{"compound": "three-coordinated Ge defect (2 × Ge, 1 × O neighbors) near the interface of Ge(001) with GeO2", "system": "0.9 Å into the Ge from interface 1, total charge 0, reaction: Ge-F + H2O → Ge-OH + HF", "method": "r2SCAN+rVV10", "remark": "one path at one site in one model; not checked against measurements", "E(initial) w.r.t. isolated passivated site (q = 0) + gas-phase H2O [eV]": -0.43, "transition-state energy E_TS referenced to the isolated neutral passivated dangling bond and H2O(g) [eV]": 0.37, "energy of the final state with respect to the neutral passivated site alone and a free H2O molecule [eV]": -0.36}
{"compound": "•Si≡O_3 centre near the Si(001)/SiO2 interface (model 2)", "system": "2.6 Å into the amorphous SiO2 from interface 1, total charge 0, reaction: Si-Cl + H2O → Si-OH + HCl", "method": "HISS", "remark": "one path at one site in one model; not checked against measurements", "E(initial) w.r.t. isolated passivated site (q = 0) + gas-phase H2O [eV]": -0.13, "transition-state energy E_TS referenced to the isolated neutral passivated dangling bond and H2O(g) [eV]": 0.95, "energy of the final state with respect to the neutral passivated site alone and a free H2O molecule [eV]": -0.51}